First-principles data

RhSc2GeSi (C2/m, no. 12), neutral vacancy on the Sc sublattice (6-fold site), supercell of 30 atoms | r2SCAN | mean outward shift of the defect site's first shell of neighbours -0.003 Å | largest shift of a host atom 0.161 Å
ZnO (Pbca), neutral O vacancy, 32-atom cell | r2SCAN | mean outward shift of the defect site's first shell of neighbours -0.202 Å | largest shift of a host atom 0.246 Å